Computed values

Crystal; Symmetry; Functional; Colour CIELAB (L*); Colour CIELAB (a*); Colour CIELAB (b*); Colour CIELAB (C*)
Pd7Ga; Fm-3m; r2SCAN; 85; 0.00; 6; 6
Ni6Zn5Ga; P2/m; r2SCAN; 80; 1; 15; 15
B2 TiRe; -; r2SCAN; 73; -1; -2; 3
ErMoC2; Pnma; r2SCAN; 75; 2; 2; 3
Ca3Pd3Au; Cmcm; r2SCAN; 77; -1; 10; 10
Hf6RhIn2; P-62m; r2SCAN; 76; -1; 2; 2
Sn3Te2Se; P-3m1; r²SCAN+rVV10; 88; 0.00; 1; 1
Y6Ge2TeS3; C2/m; r2SCAN; 63; 2; 0.00; 2
Ba6Au5Sb; Immm; r2SCAN; 71; -3; 15; 16
SrPtAu11; C2/m; r2SCAN; 80; 2; 7; 7
Sr2Y2Si2O; I4/mmm; r2SCAN; 68; -1; -8; 8
EuBN2; R-3c; r2SCAN; 44; -9; 8; 12
BaMg4Si3; P4/mmm; r2SCAN; 76; -1; -3; 3
ordered Ta0.75Nb0.25V2; P3m1; r2SCAN; 84; -2; 1; 3
Ti3Ag; Pm-3n; r2SCAN; 83; 0.00; 11; 11
SrLaMnO4; I4mm; r²SCAN+U; 41; 26; 4; 27